ωB97M-V/SMD//B3LYP-D4 gives the aqueous oxidation of the Ge-H bond of GeH3-H by H2SO5 (3 further explicit waters, etchant at 1 mol/L, its parts already together, one-step oxidation) (remark: this method missed its lab check) a G(reactant complex) − G(separated reactants) at 25 °C of 27.8 kJ mol⁻¹ and a Gibbs free energy change from the separated reactants to the product complex at 25 °C of -368.6 kJ mol⁻¹. HSE06 hybrid DFT predicts that an O vacancy with added 2 F near the interface of SiO2 on Si0.5Ge0.5(001) strained to Si (0.3 Å into the Si0.5Ge0.5 from interface 1) (remark: one site in one model; not checked against measurements) has an Eb relative to 2 free F atoms (positive if bound), at fixed charge q = 0 of 9.53 eV, an Eb(2 F), free-atom reference, positive if bound, EF at EV(Si0.5Ge0.5) of 9.53 eV, a binding energy relative to 2 atomic F (positive if bound), Fermi level at the center of the Si0.5Ge0.5 bandgap of 9.53 eV and an Eb(2 F), free-atom reference, positive if bound, EF at EC(Si0.5Ge0.5) of 9.53 eV. transition-state theory on rev-vdW-DF2//r2SCAN+rVV10 gives the reaction PH2* → PH* + H* (decomposition of an adsorbed fragment; the group's H moves to a surface C atom that is bonded to its site) at the two atoms of one dimer (C-PH2 and bare C) on otherwise H-covered diamond(001)-2×1 (1.01 nm² cell) (remark: r2SCAN+rVV10 missed its lab check on barriers) a log10(k/s⁻¹) at 700 °C of 10.4, a log10(k/s⁻¹) at 900 °C of 10.9 and a log10(k/s⁻¹) at 1100 °C of 11.2. HSE06-D3(BJ)//r2SCAN+rVV10 predicts that the etch step (*N)2(*NH)SiF + HCl(g) → (*N)(*NH)SiClF + *NH (HCl breaking the Si-N back bond (to *N)) on Si3N4 (amorphous, surface NH2: 4.3 nm⁻², surface NH: 4.3 nm⁻²) (Si site with initial bond lengths Si-F 1.61 Å and Si-N 1.70, 1.78, 1.82 Å, breaking the 1.78 Å bond, 1.16 nm² cell) (remark: r2SCAN+rVV10 missed its lab check on barriers; a higher saddle may lie on the way; a proton is already shared or passed in the adsorbed state; its edge-sharing tetrahedra may be unusually reactive; one patch of a glass that a learned potential made; one site of one small amorphous model; the saddle covers only part of the step; the surface is metastable, as it has a lower form) has an energy barrier from the adsorbed reactants to the transition state of 1.46 eV. r2SCAN+rVV10//rev-vdW-DF2 predicts that the decomposition step of surface-bound cyclic CCHCHCHCHCH to cyclic CCCHCHCHCH plus adsorbed H on Pt(111) (remark: the same calculation in rev-vdW-DF2 missed its lab check) has an activation energy (Ea) relative to the adsorbed reactant state of 1.04 eV. HSE06 hybrid DFT predicts that an O vacancy with 2 neighboring O replaced by 2 N, near the a-La2O3/a-SiO2 interface (z = 0.5 Å into amorphous La2O3, with z = 0 at interface 1) (remark: one site in one model) has a net magnetic moment (spin only) in charge state -2 of 0.00 μ_B. PBEsol + non-self-consistent spin-orbit coupling on rescaled r2SCAN geometries gives trigonal ditantalum nitride (Ta2N) [P-3m1, no. 164] (remark: not checked against measurements) a bulk ballistic G/A along [1-100] (T = 300 K) of 0.659 ×10¹⁵ S/m². r2SCAN+rVV10//rev-vdW-DF2 gives the reaction SiH2Cl2* → SiHCl2* + H* on Si-terminated MnP-type RhSi(011) (axes b < a < c) precovered with 10.1 F per nm² (1.58 nm² cell) (remark: the same calculation in rev-vdW-DF2 missed its lab check on clean surfaces' barriers; the surface itself rearranges; the layer rearranges into a lower form than its reference; the layer has a lower arrangement that the search missed; counts from the reactant's rearranged layer; may include a further rebuilding of the surface) an activation energy (Ea) relative to the adsorbed reactant state of 0.02 eV. rev-vdW-DF2 predicts that HCOOH on Ru(10-15) + 1.2 chd/nm² precoverage (1.69 nm² cell, chd: 1,3-cyclohexadiene) (remark: this method missed its lab check on clean surfaces; an adsorbed state may be short-lived; the clean surface's cell may differ in width) has an E_ads − E_ads(clean surface), positive if weaker of 0.18 eV. rev-vdW-DF2 predicts that NH3 adsorbate on Rh(111) predosed with 1.3 hfac per square nanometre (1.57 nm² cell, hfac: hexafluoroacetylacetonate) (remark: this method missed its lab check on clean surfaces) has an adsorption energy ΔE_ads (exothermic negative) of -1.66 eV. LAK on r2SCAN geometries gives an In atom (bonded to 6 O; 3.42 Å from the defect) (the lower in coupling of 2 such) at interstitial H (charge -1; as H on metal; nearest metals Ga at 1.6 Å, Ga at 2.9 Å, In at 3.4 Å, In at 3.4 Å and Ga at 3.5 Å) in amorphous In-Ga oxide (In:Ga = 1:5) (remark: such values missed their lab check, which had only other elements; a learned potential made the glass; usually not the lowest form at this charge) a ¹¹⁵In C_Q of -224 MHz. HSE06 hybrid DFT gives Zn on Ge's site in alpha-GeSe [Pnma] (remark: a charge may not be stable) a (0/2−) CTL below the CBM of 0.10 eV.